Calculated properties

compound	space group	functional	electron-phonon coupling constant λ	electron mean free path λ (300 K) [nm]
Mo2RhNi	Pmmm	r2SCAN meta-GGA	0.444	6.411
YAg<sub>2</sub>Al	Fm-3m	r2SCAN meta-GGA	0.544	6.221